First-principles data

PBEsol predicts that wurtzite ZnO doped with 16.7% Cd on the cation sites (zero stress, single Zn₄₀Cd₈O₄₈ SQS, lowest-energy unconstrained switching path found, 48 f.u. reversed) (remark: not checked against measurements) has an energy barrier for polarization reversal of 53.0 meV per formula unit.
PBEsol gives wurtzite AlN with Be on 16.7% of the cation sites and Hf on 16.7% of the cation sites (stress-free, one quasi-random Al32Be8Hf8N48 cell, lowest unconstrained path found for polarization reversal in 48 formula units) (remark: not checked against measurements) an energy barrier for polarization reversal of 41.6 meV per formula unit.